DFT results

With DFT (r2SCAN), we obtain for a (001) slab of AgPd5Te2 (space group No. 139) an adsorption energy of O by r2SCAN of 2.31 eV, an adsorption energy of OOH by r2SCAN of 4.51 eV and an adsorption energy of O less that of OOH by r2SCAN of -2.19 eV.